1. Hf6N2O (P-31m, #162), P = 2.5 GPa: r²SCAN D(E) averaged from about 0.2 eV below to about 0.2 eV above EF 0.628 states/eV per atom
2. intermetallic HfIrCoAl (F-43m, #216): optB86b-vdW+SOC D(E) averaged from about 0.2 eV below to about 0.2 eV above EF 0.390 states/eV per atom, maximum local spin moment 0.913 μB, largest single-atom μ_orb (magnitude) 0.023 μB
3. Nb3Mo3IrAl (R3): r2SCAN+SOC (remark: doubtful: the average over energy may be far from the value at the Fermi level itself, and can even change the other way) D(E) averaged from about 0.2 eV below to about 0.2 eV above EF 1.049 states/eV per atom
4. B19 WIr, biaxially strained by +1.5% in the (100) plane, cell otherwise fixed: HSE06 D(E) averaged from about 0.2 eV below to about 0.2 eV above EF 0.505 states/eV per atom, mean carrier speed at the Fermi energy 6.215 10⁵ m/s, elastic strain energy 17.32 meV per atom, average of the two in-plane principal stresses (tension taken as positive) 11.92 GPa
5. Hf2Ta2CN3 (P4mm), on the lattice of Hf2Zr2CN3: r²SCAN D(E) averaged from about 0.2 eV below to about 0.2 eV above EF 0.343 states/eV per atom
6. intermetallic Zr2ZnIn (Cmmm, #65): AM05 D(E) averaged from about 0.2 eV below to about 0.2 eV above EF 0.753 states/eV per atom, mean carrier speed at the Fermi energy 3.366 10⁵ m/s
7. B2 NiMn, +4.5% [001] uniaxial strain: HSE06 D(E) averaged from about 0.2 eV below to about 0.2 eV above EF 0.128 states/eV per atom, DOS spin polarization near EF 99.88 %, maximum local spin moment 4.088 μB, elastic strain energy 9.594 meV per atom, uniaxial stress (tension positive) 5.755 GPa
8. platinum gallium germanide (PtGaGe) (F-43m, #216), in the unit cell of CoGaGe: rSCAN D(E) averaged from about 0.2 eV below to about 0.2 eV above EF 0.284 states/eV per atom, mean carrier speed at the Fermi energy 10.45 10⁵ m/s